DFT results

| Compound | Space group | System | Method | Remark | Result |
|---|---|---|---|---|---|
| tetragonal HfO4Si | I41/amd | La–vacancy complex (LaHf–VO), charge +1, atom: O with 2 Si at 1.66 to 1.75 Å and 1 Hf at 2.30 Å, 4.2 Å from the defect | HSE06 ΔSCF on r2SCAN geometries | such values missed their lab check | O 1s core-level shift (CLS) referenced to the ideal bulk crystal 1.63 eV |
| SiO2/Si(110) stack | - | O atom (bonded to 2 Si at 1.64 Å with an angle of 124°; 2.7 Å from the defect's centre; 3.6 Å into the amorphous SiO2 from the interface) at a Si dangling bond (backed by three O) with added OH (charge 0; 4.5 Å into the amorphous SiO2 from the interface) in a stack | HSE06 ΔSCF | atoms' shifts narrowly missed their lab check; one small model of the interface | O 1s chemical shift relative to the same atom in the absence of the defect 0.36 eV |
| amorphous gallium-zinc oxide (5:1 Ga:Zn) | - | O atom (of a hydroxyl; neighbours Ga at 1.82 Å (which has 4 O), Ga at 1.85 Å (4 O); H at 1.089 Å; 1.09 Å from the defect) at an O vacancy with two H 2.7 and 4.2 Å away (charge +2; as one H on metal and a hydroxyl; the missing O was bonded to 3 Ga; the metals nearest to the vacant site are Ga at 2.0 Å, Ga at 2.1 Å, Ga at 2.4 Å, Ga at 2.8 Å and Ga at 3.4 Å) | LAK ΔSCF on r2SCAN geometries | a learned potential made the glass; without the cell's charged background, about 0.2 eV higher per unit of positive charge | ΔEB(O 1s) with respect to the pristine-film O average 0.98 eV |
| amorphous indium-zinc oxide (2:1 In:Zn) | - | O atom (of those within 4 Å) whose 1s level changes most at an O vacancy (charge 0) | HSE06 ΔSCF on r2SCAN geometries | not checked against measurements; a learned potential made the glass; some sites may ionize in a larger cell; some sites aren't minima in HSE06; some sites include a lasting rearrangement of the glass | O 1s BE shift vs. the defect-free film's O mean (average of the 5 sites with 4 In as bonded neighbors) -0.09 eV |
| amorphous Al2O3/amorphous InGa3Zn2O8 heterostructure | - | O atom (bonded to 1 H at 0.99 Å, 1 Al at 1.79 Å and 1 Ga at 2.04 Å; bonded to the added H; 0.8 Å into the amorphous InGa3Zn2O8 from the interface) at interstitial H (charge +1; 1.6 Å into the amorphous InGa3Zn2O8 from the interface) in a stack | HSE06 ΔSCF | atoms' shifts narrowly missed their lab check; one small model of the interface | O 1s chemical shift from the average binding energy in the bulk-like region of the amorphous InGa3Zn2O8 in the absence of the defect 1.44 eV |
| zircon-type O4SiZr | - | La–P complex (LaZr–PSi), charge 0, atom: O with 1 P at 1.53 Å, 1 Zr at 2.26 Å and 1 La at 2.51 Å, 1.5 Å from the defect | PBEsol ΔSCF on r2SCAN geometries | such values missed their lab check | O 1s core-level shift (CLS) referenced to the ideal bulk crystal 0.80 eV |
| amorphous indium-gallium oxide (1:5 In:Ga) | - | O atom (neighbours Ga at 1.84 Å (which has 4 O), Ga at 1.84 Å (4 O), Ga at 1.96 Å (5 O); 2.37 Å from the defect) at an O vacancy (charge +2; the missing O was bonded to 3 Ga; nearest metals Ga at 2.1 Å, Ga at 2.3 Å, Ga at 2.7 Å, Ga at 2.7 Å and Ga at 3.8 Å) | r2SCAN ΔSCF | not checked against measurements; a learned potential made the glass; without the cell's charged background, about 0.2 eV higher per unit of positive charge | ΔEB(O 1s) with respect to the pristine-film O average 0.56 eV |
| amorphous gallium-zinc oxide (1:2 Ga:Zn) | - | O atom (of a hydroxyl; neighbours Ga at 1.92 Å (which has 4 O), Zn at 2.01 Å (4 O), Zn at 2.28 Å (5 O); H at 1.025 Å; 1.02 Å from the defect) at interstitial H (charge +1; as a hydroxyl; nearest metals Ga at 2.2 Å, Ga at 2.4 Å, Zn at 2.5 Å, Zn at 2.7 Å and Zn at 2.9 Å) | LAK ΔSCF on r2SCAN geometries | a learned potential made the glass; without the cell's charged background, about 0.2 eV higher per unit of positive charge | ΔEB(O 1s) with respect to the pristine-film O average 1.21 eV |
| Si(111)-2×2 with adatoms plus rest atoms, clean | - | O atom (in CO; bonded to C) of reacted CO (inserted into a surface Si-Si bond), surface concentration Γ = 0.65 nm⁻² | PBEsol ΔSCF on r2SCAN+rVV10 geometries | not checked against measurements; the real surface's full reconstruction is left out; other products may be lower; less sure, as electrons probably drifted into a level that the hole pulls down | O 1s binding energy shift relative to O bonded to C in gas-phase CO -6.83 eV |
| hydroxylated α-Al2O3(0001) (15.3 bridging OH/nm²) | - | O atom (in C10H14IrO4; bonded to C and Ir; O-C 1.28 Å, O-Ir 1.99 Å; one of 2 alike) of the adsorbed product of the step O-H* + Ir(acac)3 → O-Ir(acac)2* + Hacac, surface concentration Γ = 0.73 nm⁻² | r2SCAN ΔSCF on r2SCAN+rVV10 geometries | its lab check passed, but had no case like this; the product may have lower forms | ΔBE(O 1s) vs. the substrate peak 1.96 eV |
| amorphous Al2O3/amorphous InGaZn4O7 heterostructure | - | O atom (bonded to 1 C at 1.24 Å and 1 In at 2.28 Å with an angle of 128°; bonded to the added C; 1.5 Å into the amorphous InGaZn4O7 from the interface) at C on O's site with added H (charge +7; 2.8 Å into the amorphous InGaZn4O7 from the interface) in a stack | HSE06 ΔSCF | atoms' shifts narrowly missed their lab check; one small model of the interface; includes a wider rearrangement of the stack; an unsure alignment; atoms move off their sites | O 1s chemical shift relative to the same atom in the absence of the defect 2.48 eV |
| ordered Hf0.5Zr0.5O2 | Pc | C–Sc complex (CO–ScHf), polar orthorhombic phase, Hf and Zr in alternate (001) planes, charge +1, on the O site with 2 Hf at 2.04 to 2.13 Å and 1 Zr at 2.17 Å, atom: O with 1 C at 1.44 Å, 1 Sc at 2.14 Å and 2 Zr at 2.15 to 2.49 Å, 1.4 Å from the defect | PBEsol ΔSCF on r2SCAN geometries | such values missed their lab check; the ground state's spin is unsure | O 1s XPS chemical shift vs. the equivalent site in the defect-free crystal 1.72 eV; O 1s core-level shift with respect to the site-averaged pristine bulk value 1.50 eV |